At the MS-PBEl level, Ag4Hg2Sn2Se3S5 (P1, no. 1) (remark: doubtful: it includes the strain energy of another functional's geometry) shows a ΔH_mix relative to Ag2HgSnSe4 (Pmn21) and Ag2HgSnS4 (Pmn21) of 1.300 meV/atom.